First-principles data

With GGA-PBEsol, we obtain for Ag₂Te₂Se (C2/m, #12) ((001)-plane biaxial strain: -4.5%, cell clamped out of plane) a N(E) within ~0.2 eV of E_F of 0.438 states/eV per atom and a ⟨σ_∥⟩ (tension positive) of -6.972 GPa.